DFT results

According to HSE06 on r2SCAN geometries, the 60 Ga atoms in amorphous In-Ga-O with In:Ga = 1:5 (defect-free, quenched sample 8) (remark: such values missed their lab check; a learned potential made the glass) has an overall mean magnitude of the ⁷¹Ga NMR quadrupolar coupling C_Q of 17.1 MHz, a mean absolute ⁷¹Ga quadrupolar coupling constant C_Q over the 34 sites coordinated by 4 O atoms of 18.7 MHz, a mean absolute ⁷¹Ga quadrupolar coupling constant C_Q over the 23 sites coordinated by 5 O atoms of 15.1 MHz and a mean absolute ⁷¹Ga quadrupolar coupling constant C_Q over the 3 sites coordinated by 6 O atoms of 15.4 MHz.